[DFT-r2SCAN] La5N4F [Immm], (011) surface: surface energy = 0.67 J/m2